formula  system  functional  remark  highest harmonic eigenfrequency of the guest with the glass immobilised [1/cm]  2nd highest guest harmonic frequency in the frozen-host approximation [1/cm]  3rd highest harmonic frequency from the guest-only partial Hessian [1/cm]  4th highest harmonic eigenfrequency of the guest with the glass immobilised [1/cm]  5th highest harmonic eigenfrequency of the guest with the glass immobilised [1/cm]  6th highest harmonic eigenfrequency of the guest with the glass immobilised [1/cm]
amorphous SiO2 of ordinary density, built by bond switching  one H2O molecule, at one cell's bottleneck, in a ring of 8 Si and 8 O atoms, centred 1.98 Å from the nearest atom of the undisturbed glass, closest contact H to O 1.60 Å, at the transition state  r²SCAN+rVV10  the glass is a bond-switching model  3780  3650  1640  600  530  430
OSG network (SiCOH) of composition Si₂₇C₁₈O₄₅H₅₄ with 1.5 silicon atoms per CH3 group  one Cl2 molecule, at one cell's lowest site, centred 2.29 Å from the nearest atom of the undisturbed glass, closest contact Cl to O 2.71 Å, at rest  r²SCAN+rVV10  the glass is a bond-switching model; for the intact gas, which may also react with the glass  520  130  100  80  70  40